Simulation summary

| Compound | Symmetry | System | Method | Result |
|---|---|---|---|---|
| rhombohedral Ta2Nb2SiC2 | R3m, rhombohedral | biaxial ε_∥ = +2.4%, (0001) plane | PBEsol | mean atomic volume 14.1 Å3/atom |
| tetragonal CeNi2P2 | I4/mmm, tetragonal | biaxial ε_∥ = +0.8%, (100) plane | PET-OMat-S (machine-learned potential) | mean atomic volume 14.8 Å3/atom |
| Mg5HgS4Se2 | P3m1 | -1.5% biaxial strain in the (11-20) plane | HSE06 | calculated minimum direct band gap 2.231 eV; median energy of optical transitions 7.562 eV; E_strain 2.634 meV per atom; avg. in-plane stress (+ = tension) -1.110 GPa |
| Hf2Ti2Si3 | C2/m | - | PBEsol+DMFT | calculated bandgap energy 0.00 eV |
| Ru3Co4Sn2 | P-3m1 | on the lattice of Fe3Co4Sn2 | r2SCAN | electronic density of states near the Fermi level (within about 0.2 eV) 0.945 states/eV per atom; spin polarization P close to the Fermi level -24.40 %; largest on-site spin moment 1.716 Bohr magnetons |
| triclinic C8H6N2O2Te4 | P-1, triclinic | at 2 gigapascals | TASK | calculated bandgap energy 0.00 eV |
| tetragonal Ti2Nb2WRu3 | P4mm, tetragonal | P4mm configuration, 17% heteroatomic pairs | PBEsol | electronic density of states near the Fermi level (within about 0.4 eV) 0.649 states/eV per atom |
| hexagonal CoPd5 | P-62m, hexagonal | spin-parallel state | PBEsol | magnetic moment 0.66 μB per atom |